DFT (r2SCAN) gives rock salt AlN an E − EWZ of 165.6 meV/atom.